Ag<sub>4</sub>TeO<sub>4</sub>S (P2<sub>1</sub>3, No. 198), point defect Si<sub>S</sub>, site fraction 1/4
functional: r²SCAN
a: 8.727 angstrom
average distance from the dopant site to its 4 nearest neighbors: 1.638 angstrom
atomic volume change ΔΩ/Ω<sub>0</sub>: -0.573 %

Zr2TiMo3N6 (P312), neutral Zr vacancy (site 1 of 2), 36-atom cell, from the pure elements
functional: PET-OMat-S (machine-learned potential)
E<sub>form</sub>: 2.61 eV

(100)-oriented La<sub>2</sub>STe<sub>2</sub> surface (Cmc2<sub>1</sub>, No. 36), 9.0-Å-thick slab
functional: N12-SX
calculated minimum direct band gap: 1.840 eV

HfTi<sub>4</sub>NbN<sub>6</sub> (P4mm, No. 99), neutral point defect Ti<sub>Nb</sub>, calculated in a cell of 48 atoms
functional: r²SCAN
average outward movement of the atoms coordinating the defect site: -0.049 angstrom
maximum host-atom displacement: 0.058 angstrom

Ag<sub>3</sub>PSe<sub>4</sub> (Pmn2<sub>1</sub>, No. 31), point defect Fe<sub>P</sub>, site fraction 1/4
functional: PBEsol+SOC
total spin moment m<sub>s</sub> of the cell: 3.003 Bohr magnetons
largest local magnetic moment (spin contribution): 2.575 Bohr magnetons
max. abs. orbital moment on a single atom: 0.085 Bohr magnetons

PtPd<sub>8</sub>Sn<sub>2</sub>, (001)-oriented slab, about 12 Å thick, orientation given in the ordered crystal's axes, with nickel in place of the outermost palladium
functional: GGA-PBEsol
mean NN distance: 2.579 angstrom
vertical distance between the top and bottom atoms: 9.986 angstrom
substituent–host NN distance in the slab: 2.468 angstrom

Mg<sub>2</sub>IrAl<sub>3</sub> (P6<sub>3</sub>/mmc, No. 194)
functional: GGA-PBEsol
lowest zone-center optical phonon frequency (negative if imaginary): 84.54 cm⁻¹

alpha-TeO<sub>2</sub>, point defect Ru<sub>Te</sub>, site fraction 1/8
functional: GGA-PBEsol
substitutional energy: 1.71 eV

ordered Ga<sub>0.8</sub>Al<sub>0.2</sub>As<sub>0.8</sub>Sb<sub>0.2</sub> (R3m, No. 160)
functional: SevenNet-l3i5 (machine-learned potential)
Hill shear modulus: 27.32 GPa
E<sub>VRH</sub>: 70.72 GPa
C<sub>11</sub>: 98.75 GPa
C<sub>12</sub>: 40.28 GPa
C<sub>13</sub>: 34.52 GPa
C<sub>33</sub>: 99.90 GPa

Y<sub>6</sub>FeSb<sub>2</sub> (P-62m, No. 189)
functional: PBEsol+DMFT
largest long-lived d-shell local moment in the paramagnetic state: 0.485 Bohr magnetons
largest instantaneous d-shell magnetic moment: 1.922 Bohr magnetons

Sr2TaNb4O9 (P4/mmm)
functional: BEEF-vdW
electronic DOS in a window of about ±0.4 eV centered on the Fermi energy: 0.213 states/eV per atom

YbRu<sub>2</sub>Ge<sub>2</sub> (I4/mmm, No. 139), point defect Ag<sub>Ru</sub>, site fraction 1/10
functional: HSE
electronic DOS in a window of about ±0.4 eV centered on the Fermi energy: 0.424 states/eV per atom

Al<sub>3</sub>In<sub>2</sub>GaP<sub>4</sub>As<sub>2</sub> (Cm, No. 8)
functional: MACE-MPA-0 (machine-learned potential)
Hill shear modulus: 34.87 GPa
E<sub>VRH</sub>: 91.11 GPa
highest zone-center phonon frequency of the computed cell: 418.6 cm⁻¹
alloy formation enthalpy from the Cm parent compounds In<sub>5</sub>GaP<sub>4</sub>As<sub>2</sub> and Al<sub>5</sub>GaP<sub>4</sub>As<sub>2</sub>: 12.34 meV per atom
Poisson's ratio (Hill): 0.306
hardness (Vickers, empirical estimate): 5.266 GPa

(11-20)-oriented PbGeTeO<sub>6</sub> surface (P312, No. 149), 5.1-Å-thick slab
functional: r2SCAN+rVV10
surface energy γ: 0.97 J/m^2

C15 TaCr<sub>2</sub>, point defect Mo<sub>Ta</sub>, 12.5% Mo-doped
functional: LDA
electronic DOS in a window of about ±0.4 eV centered on the Fermi energy: 1.149 states/eV per atom

Pd4Cu (I4/mmm), (110) surface, 5.8 Å film
functional: GGA-PBEsol
remark: doubtful
electronic DOS in a window of about ±0.2 eV centered on the Fermi energy: 1.798 states/eV per atom

(10-10)-oriented Cs<sub>4</sub>RbCuSb<sub>2</sub> surface (R-3m, No. 166), 9.1-Å-thick slab
functional: r²SCAN
surface energy γ: 0.25 J/m^2

V<sub>5</sub>BGe<sub>3</sub> (P6<sub>3</sub>/mcm, No. 193), point defect Pb<sub>Ge</sub>, 8.33% Pb-doped
functional: HSE
electronic DOS in a window of about ±0.4 eV centered on the Fermi energy: 0.485 states/eV per atom

(100)-oriented VNi<sub>2</sub>Ga surface (I4/mmm, No. 139), 3.9-Å-thick slab
functional: HSE
vacuum work function: 4.75 eV

Ti<sub>4</sub>NbNi<sub>3</sub>Ge<sub>4</sub> (Pm, No. 6), neutral point defect Ni<sub>Ti</sub> (next to 5 Ge), calculated in a cell of 24 atoms
functional: r²SCAN
electronic DOS in a window of about ±0.4 eV centered on the Fermi energy: 0.702 states/eV per atom

TiMo<sub>2</sub>GaC<sub>2</sub> (P6<sub>3</sub>/mmc, No. 194), point defect Zn<sub>Ga</sub>, site fraction 1/8
functional: r²SCAN
a: 2.992 angstrom
c: 18.60 angstrom
average distance from the dopant site to its 12 nearest neighbors: 2.879 angstrom
atomic volume change ΔΩ/Ω<sub>0</sub>: -0.052 %

Sr2CaNi7B2 (C2/m)
functional: r²SCAN
electronic DOS in a window of about ±0.4 eV centered on the Fermi energy: 0.360 states/eV per atom

Bi4Te4SO (P2/m)
functional: SevenNet-l3i5+D3(BJ) (machine-learned potential)
cell volume per atom: 28.4 Å³ per atom

ordered In<sub>0.5</sub>Al<sub>0.5</sub>P<sub>0.75</sub>As<sub>0.25</sub> (Cmm2, No. 35), neutral point defect V<sub>As</sub>, relative to the pure elements, supercell of 32 atoms
functional: r²SCAN
E<sub>form</sub>: 3.58 eV

(001)-oriented TaNb<sub>2</sub>Ge<sub>6</sub> surface (C222, No. 21), 13.5-Å-thick slab
functional: r2SCAN+D3(BJ)
remark: doubtful: it includes the strain energy of another functional's geometry
surface energy γ: 2.22 J/m^2

Ag<sub>6</sub>Al (I4/mmm, No. 139)
functional: PET-MAD-S 1.6 (machine-learned potential)
cell volume per atom: 17.0 Å³ per atom

K<sub>2</sub>PdS<sub>2</sub> (Cmc2<sub>1</sub>, No. 36)
functional: PET-MAD-S 1.6 (machine-learned potential)
incompressibility: 36 GPa

EuCu3Mn4O12 (Im-3), V substituting for Mn, 1 in 8
functional: GGA-PBEsol
remark: not the ground state
substitutional energy: -2.27 eV

AlVO<sub>4</sub> (P2/c, No. 13), point defect Mg<sub>Al</sub>, site fraction 1/4
functional: GGA-PBEsol
substitutional energy: 2.77 eV

Cu<sub>3</sub>Si, (0001)-oriented slab, t ≈ 8 Å, outermost Cu atoms replaced with Pd
functional: BLYP
remark: doubtful
electronic DOS in a window of about ±0.2 eV centered on the Fermi energy: 0.424 states/eV per atom

pyrite-type PdN<sub>2</sub>, point defect As<sub>Pd</sub>, site fraction 1/16
functional: HSE
remark: doubtful: it includes the strain energy of another functional's geometry
substitutional energy: 2.67 eV

elpasolite-type K<sub>2</sub>LiFeF<sub>6</sub>, point defect Cl<sub>F</sub>, site fraction 1/24
functional: r2SCAN+rVV10
total spin moment m<sub>s</sub> of the cell: 20 Bohr magnetons
largest local magnetic moment (spin contribution): 4.157 Bohr magnetons